DFT results

the reaction Cu(hfac)2* → Cu(CF3C(O)CC(CF3)O)(hfac)* + H* on Al/Cu-terminated θ-CuAl2(101), hfac: hexafluoroacetylacetonate
functional: optB88-vdW//rev-vdW-DF2
remark: the same calculation in rev-vdW-DF2 missed its lab check; the surface itself rearranges; the barrier may be far too high, as the path may not begin at the reactant's lowest pose; it probably has a faster way to split
transition-state energy relative to the gas-phase reactant: -2.66 eV

reaction Ru(hfac)2(CO)2* → Ru(CF3C(O)CC(CF3)O)(hfac)(CO)2* + H* on Ru(0001) precovered with 13.2 Al per nm², 1.59 nm² cell, hfac: hexafluoroacetylacetonate
functional: r2SCAN+rVV10//rev-vdW-DF2
remark: the same calculation in rev-vdW-DF2 missed its lab check on clean surfaces' barriers; the barrier may be too high, as the path starts above the reactants' lowest state; the surface itself rearranges; the layer rearranges into a higher form than its reference, and a lower one may exist; the search may have missed a lower arrangement of the layer
transition-state energy relative to the gas-phase reactant: -1.60 eV